Calculated properties

A (001)-oriented surface of α-cristobalite GeO2 [P41212] (7.2-Å-thick slab) was studied in HSE, where its calculated Eg^dir equals 3.972 eV. In experiments on bulk GeO2 (rutile, P42/mnm), the band gap is 4.68 eV.

Within HSE, a (10-11)-oriented surface of Pd2AuBi4 [R-3m] (7.8-Å-thick slab) (remark: doubtful: it includes the strain energy of another functional's geometry) is found to have a surface energy per unit area of 0.4 J m⁻².